DFT results

## tetragonal HfTiZnGa (I-4m2)
PBEsol results
remark: without LO-TO splitting
maximum zone-center phonon frequency (no LO-TO splitting): 247 cm-1

## rhombohedral Ru2Ni2Cu3 (R3m)
PBEsol results
remark: without LO-TO splitting
maximum zone-center phonon frequency (no LO-TO splitting): 274 cm-1

## Ti2PtNiAl2 (P-6m2)
PBEsol results
remark: without LO-TO splitting
maximum zone-center phonon frequency (no LO-TO splitting): 362 cm-1

## monoclinic In2Cu2Sn (C2/c)
PET-MAD-S 1.6 (machine-learned potential) results
remark: without LO-TO splitting
maximum zone-center phonon frequency (no LO-TO splitting): 217 cm-1

## tetragonal LaPdGe2Si (I4mm)
rev-vdW-DF2 results
remark: without LO-TO splitting
maximum zone-center phonon frequency (no LO-TO splitting): 332 cm-1

## tetragonal Ag3Cu4 (I4/mmm)
MACE-MPA-0 (machine-learned potential) results
remark: without LO-TO splitting
maximum zone-center phonon frequency (no LO-TO splitting): 209 cm-1

## HfGeSi2O8 (Cmm2)
SevenNet-0 (machine-learned potential) results
remark: without LO-TO splitting
maximum zone-center phonon frequency (no LO-TO splitting): 876 cm-1

## ScTiNi2 (P4/mmm)
MACE-MPA-0 (machine-learned potential) results
remark: without LO-TO splitting
maximum zone-center phonon frequency (no LO-TO splitting): 239 cm-1

## trigonal La3N2S (P-3m1)
SevenNet-0 (machine-learned potential) results
remark: without LO-TO splitting
maximum zone-center phonon frequency (no LO-TO splitting): 291 cm-1

## orthorhombic ordered Rb0.5K0.5Au (Amm2)
PET-MAD-S 1.6 (machine-learned potential) results
remark: without LO-TO splitting
maximum zone-center phonon frequency (no LO-TO splitting): 113 cm-1

## hexagonal Ca2Ag (P-62m)
PET-OMat-S (machine-learned potential) results
remark: without LO-TO splitting
maximum zone-center phonon frequency (no LO-TO splitting): 194 cm-1

## monoclinic Ta5Cu (C2/m)
PBEsol results
remark: without LO-TO splitting
maximum zone-center phonon frequency (no LO-TO splitting): 184 cm-1

## SrCaNiZn (R3m)
PBEsol results
remark: without LO-TO splitting
maximum zone-center phonon frequency (no LO-TO splitting): 216 cm-1

## rhombohedral SrIrCuZn (R3m)
PET-MAD-S 1.6 (machine-learned potential) results
remark: without LO-TO splitting
maximum zone-center phonon frequency (no LO-TO splitting): 237 cm-1

## orthorhombic MgCu2SiS2Se2 (Fmm2)
PET-OMat-S (machine-learned potential) results
remark: without LO-TO splitting
maximum zone-center phonon frequency (no LO-TO splitting): 448 cm-1

## tetragonal ScMnGe (I4/mmm)
PBEsol results
remark: without LO-TO splitting
maximum zone-center phonon frequency (no LO-TO splitting): 291 cm-1